DFT results

Calculations on Fe4AlGaO8 [#216] with PBE (remark: doubtful: it includes the strain energy of another functional's geometry) yield a mixing enthalpy with respect to Fd-3m Fe2AlO4 and Fd-3m Fe2GaO4 of 0.358 meV atom⁻¹.